DFT results

Compound  Space group  Case  Functional  Result
MnHf2TaN5  Cmc21  -  DFT (r2SCAN)  calculated density 9.68 g/cm3; decomposition energy (negative if stable) 63 meV per atom; E_coh per atom 6.71 eV/atom
BiPaPuO₆  C2/m, no. 12  -  hybrid DFT (HSE06)  theoretical smallest direct band-gap energy Eg,dir 3.01 eV; calculated density 10.75 g/cm3; decomposition energy (negative if stable) 1 meV per atom
nickel orthosilicate (Ni₂SiO₄)  Pmma, no. 51  -  r2SCAN+U  magnetic moment 0.00 μB per atom
ZrTi₂Si  I4/mmm, no. 139  -  DFT (r2SCAN)  V/N 17.9 Å^3/atom
Co₂AlSi₂  P3̄m1, no. 164  (0001) face, no spin  DFT (r2SCAN)  workfunction 5.07 eV
MoAu3P2  Pm  -  r2SCAN+rVV10  magnetic moment 0.00 μB per atom
LiSc₂O₃  Cmmm, no. 65  -  derived from the RPA on formation and cohesion (on r2SCAN's orbitals)  formation energy per oxygen atom in the random phase approximation -6.37 eV
Ge₅SiO₁₂  P1̄, no. 2  -  DFT (r2SCAN)  calculated density 6.03 g/cm3; decomposition energy (negative if stable) 68 meV per atom; E_coh per atom 5.18 eV/atom